DFT results

B3LYP-D4/C-PCM run on the aqueous cleavage of the Sn-O bond of Sn(OH)3-OSn(OH)2CH3 (a cluster model of a tin-oxo resist) by H3PO4, 3 further explicit waters, etchant at 1 mol/L, a path on which the metal first binds the new group (remark: this method missed its lab check; rough, as its top isn't a saddle; the metal has fewer neighbors than in many solids, so may react far more easily than its film; the metal may hold too few waters; ωB97M-V's barriers on metals are below measured ones; forms with a further bridge, which can be much lower, were left out) finished: Gibbs free energy increase at 25 °C between the two points that define the ωB97M-V barrier = 39.4 kJ/mol
rev-vdW-DF2 run on alpha-cristobalite SiO₂ (101) surface carrying 4.9 × 10¹⁴ single silanols/cm², band of the O-H stretch of hydrogen-bonded OH bonded to Si (one mode per cell) at the reacting site before the step Ga-O-H* + HfCl4 → Ga-O-HfCl3* + HCl (earlier: GaMe3 binds at O-H and loses Me as CH4, then H2O replaces the grafted group's Me with OH, releasing CH4 (twice)), cell covering 1.6 square nanometres (remark: not checked against measurements) finished: IR intensity per cell from the dynamic dipole normal to the surface = 130 km/mol
r²SCAN on HSE06 geometries run on AlN, Zn-Zn pair (Zn_Al–Zn_Al), charge +1, spin 3/2, about Cs symmetry, nucleus: Al with 4 N at 1.88 to 1.89 Å, 3.73 Å from the atom with the most spin, mean of 2 alike (remark: rough, as it's sensitive to the k-mesh; the isotropic part lacks core polarization) finished: isotropic ²⁷Al HFCC = -5.54 MHz, ²⁷Al anisotropic hyperfine constant b (A∥ = a + 2b) = 0.59 MHz
RPBE//r²SCAN+rVV10 run on hydroxylated bixbyite In2O3(111), with 3.4 bridging OH per nm², reaction O-ZnCl* + H2O → O-Zn(OH)* + HCl (co-reactant's ligand exchange; following O-H* + ZnCl2 → O-ZnCl* + HCl; the grafted Zn is bonded to one O and one OH of the surface), 1.78 nm² cell (remark: not checked against measurements) finished: pre-reaction adsorption energy, negative when bound = -0.69 eV, overall reaction energy, from separated reactants to separated products = 1.01 eV, reaction energy at the most stable site found, from separated reactants to separated products = 1.02 eV